First-principles data

When BaNb₆O₇ in No. 65 is calculated with DFT (r2SCAN), the net magnetization is 0.0 μ_B/atom.
We ran hybrid DFT (HSE06) on CSi in No. 186 and found that its computed smallest direct gap is 4.60 eV and its mass density is 3.24 g/cm^3. When CSi (3C, F-43m) is measured, the smallest direct gap is 5.8 eV (X5v-X1c critical point transition, assigned with band calculation, reflectivity). When CSi (moissanite (hexagonal), P63mc) is measured, the density is 3.2 g/cm³.
We ran DFT (r2SCAN) on Hg₂Y in No. 191 (face: (0 0 1)) and found that its Wulff-averaged surface energy is 0.91 J/m2, its fractional area of the dominant set of symmetry-equivalent faces on the Wulff polyhedron is 56 %, its flatness of the Wulff polyhedron is 1.23, its elongation of the equilibrium crystal habit is 1, its Wulff crystal sphericity is 0.96 and its formation energy of a 5 nm nanoparticle is -0.325 eV/atom.
When Ca₂O₅S in No. 14 is calculated with r²SCANh, the net magnetization is 0.0 μ_B/atom.
We ran r²SCAN+rVV10 on Ba2Nb2O7 in Cmc21 and found that its heat of formation is -3.2 eV/atom.
When EuAl3 in P63/mmc is calculated with DFT (r2SCAN), the B0 is 65 GPa.
When Ge₂NbZr₂ in No. 71 is calculated with DFT (r2SCAN), the mean atomic volume is 19 A^3/atom.
We ran DFT (PBEsol) on the (0 1 1) surface of BePd₃₉Sc₇SiSn₈ in No. 44 and found that its surface energy per unit area is 1.5 J/m2.
When the (1 0 0) surface of F₁₅Ga₂H₁₂MgN₃Zn₄ in No. 5 is calculated with DFT (r2SCAN), the surface energy per unit area is 0.3 J/m2.
We ran HSE06 with spin-orbit coupling on Ba₂IrNbO₆ in No. 225 and found that its Rashba contribution to the spin texture at the conduction band edge (HSE06) is 0.00 %, its valence-band-edge valley splitting calculated with HSE06 is 0.000 meV and its offset of the smallest direct gap above the band gap from the HSE06 hybrid functional with spin-orbit interaction is 0.06 eV.
When CaCs₂O₂ in No. 72 is calculated with r²SCAN+rVV10, the mean atomic volume is 24 A^3/atom.
We ran DFT (r2SCAN) on the (1 0 0) surface of CsCuS₃Sn in No. 124 and found that its surface energy per unit area is 0.1 J/m2.